DFT results

Compound & Symmetry & Case & Method & Remark & Result \\
\hline
interstitial Ga inside the layer of free-standing monolayer GaTe & - & - & dielectric-dependent range-separated hybrid r2SCAN & the same atoms are lower as another defect; one charge is never the lowest in HSE06 (negative U); such values missed their lab check & (+/0) charge transition level above the VBM 1.73 eV; (+/0) charge transition level below the CBM 1.11 eV; absolute (+1/0) transition level (vacuum level = 0) -4.36 eV; (0/-) charge transition level above the VBM 1.74 eV; (0/-) charge transition level below the CBM 1.09 eV; absolute (0/-1) transition level (vacuum level = 0) -4.35 eV \\
O2 on S's site in free-standing monolayer 1T-HfS2 & - & - & dielectric-dependent range-separated hybrid r2SCAN & a shallow level, mostly set by the cell's size; depends on the cell's size; one charge is never the lowest in HSE06 (negative U); such values missed their lab check & (-/2-) charge transition level above the VBM 1.07 eV; (-/2-) charge transition level below the CBM 1.99 eV; absolute (-1/-2) transition level (vacuum level = 0) -6.43 eV \\
tausonite (strontium titanate) & - & Sb_Ti center & HSE06 + a hydrogenic model with r2SCAN's band mass & the host's gap is unsure; this method missed its lab check & (+/0) charge transition level above the VBM 3.33 eV; (+/0) charge transition level below the CBM 0.00 eV \\
Ti on Mo's site in free-standing monolayer 2H-MoTe2 & - & - & r2SCAN+rVV10 + spin-orbit coupling & such values missed their lab check & (-/2-) charge transition level above the VBM 1.05 eV; (-/2-) charge transition level below the CBM -0.01 eV; absolute (-1/-2) transition level (vacuum level = 0) -3.90 eV \\
wurtzite GaN & P63mc & Os on Ga's site, net spin 1 μB at charge +2 and 0 μB at charge +1 & DD-r2SCAN & - & (2+/+) charge transition level above the VBM 1.24 eV; (2+/+) charge transition level below the CBM 2.45 eV \\
Zr_Cl in free-standing monolayer β-ZrNCl & - & - & rev-vdW-DF2 & a shallow level, mostly set by the cell's size; depends on the cell's size; such values missed their lab check & (+/0) charge transition level above the VBM 1.49 eV; (+/0) charge transition level below the CBM 0.42 eV; absolute (+1/0) transition level (vacuum level = 0) -5.39 eV \\
silicon-I & - & nearest-neighbor Ga_Si–Ga_Si pair, lowest-energy structure taken separately for each charge & r2SCAN & the pair may not be bound & (-/2-) charge transition level above the VBM 0.68 eV; pressure coefficient of ε(-1/-2) − EV -5 meV/GPa; shift per unit pressure of the (-1/-2) trap depth measured from the conduction band edge, EC − ET -13 meV/GPa \\
rhombohedral yttrium oxyfluoride & R-3m, rhombohedral & Gd_Y center & HSE06 & a charge may not be stable; the carriers may be the host's own; the host's gap may be too narrow; 4f levels left out & (-/2-) charge transition level above the VBM 6.31 eV; (-/2-) charge transition level below the CBM 0.31 eV \\
2H-aluminum nitride & - & Ir_Al center & r2SCAN with HSE06 band edges & spin-orbit coupling matters here, and is left out; less sure for a partly filled d or f shell; the host's gap may be too narrow & (2+/+) charge transition level above the VBM 1.68 eV; (2+/+) charge transition level below the CBM 3.92 eV; (+/0) charge transition level above the VBM 2.43 eV; (+/0) charge transition level below the CBM 3.17 eV; (0/-) charge transition level above the VBM 3.30 eV; (0/-) charge transition level below the CBM 2.29 eV \\
zirconia (ZrO2) & Pca21, orthorhombic & Au_i center & r2SCAN with HSE06 band edges & a lower state may be missing; spin-orbit coupling matters here, and is left out; less sure for a partly filled d or f shell; the carriers may be the host's own; the host's gap may be too narrow & (3+/+) charge transition level above the VBM 1.74 eV; (3+/+) charge transition level below the CBM 3.76 eV \\
Cu interstitial in a-Si4O5N2 & - & mean over the most stable site of each cell & DD-PBE0 on r2SCAN geometries & not checked against measurements; a learned potential made the glass; a charge between them is left out, as it didn't stay on the guest & (+/-) charge transition level above the VBM 4.46 eV \\
HfO2 & Pca21 & W on Hf's site & r2SCAN with HSE06 band edges & spin-orbit coupling matters here, and is left out; less sure for a partly filled d or f shell; a charge may not be stable; the host's gap may be too narrow & (-/2-) charge transition level above the VBM 5.00 eV; (-/2-) charge transition level below the CBM 1.08 eV; (2-/3-) charge transition level above the VBM 5.03 eV; (2-/3-) charge transition level below the CBM 1.05 eV \\
2H-WSe2 & P63/mmc & Bi on Se's site & r2SCAN+rVV10 with HSE06 band edges & spin-orbit coupling matters here, and is left out; this method missed its lab check & (0/-) charge transition level above the VBM 0.32 eV; (0/-) charge transition level below the CBM 1.18 eV \\
free-standing 2H-WS2 monolayer containing Zr_W beside V_S & - & - & r2SCAN+rVV10 & depends on the cell's size; such values missed their lab check & (+/0) charge transition level above the VBM -0.22 eV; (+/0) charge transition level below the CBM 2.20 eV; absolute (+1/0) transition level (vacuum level = 0) -6.18 eV \\
MoS2 (2H, freestanding monolayer, 2% biaxial tension) with Mo in place of one S atom & - & - & rev-vdW-DF2 & such values missed their lab check & (+/0) charge transition level above the VBM 0.23 eV; (+/0) charge transition level below the CBM 1.08 eV; absolute (+1/0) transition level (vacuum level = 0) -5.83 eV; (0/-) charge transition level above the VBM 1.29 eV; (0/-) charge transition level below the CBM 0.02 eV; absolute (0/-1) transition level (vacuum level = 0) -4.77 eV \\
4H-SiC & P6$_{3}$mc & erbium substitutional on carbon, 2a site, CN = 4 (Si), d$_{avg}$ = 1.89 Å & G0W0@r2SCAN + r2SCAN relaxation energies & the host's gap may be too narrow; not converged with the cell's size; not checked against measurements; 4f levels left out & (2+/+) charge transition level above the VBM 2.13 eV \\